DFT results

Sn3TiO8 (space group Immm, no. 71)
functional: harmonic phonons in HSE06 (as a correction to r2SCAN's)
root-mean-square displacement of Ti along one axis at 298 K by HSE06: 0.064 Å
mean frequency of Ti's vibrations by HSE06: 291 cm⁻¹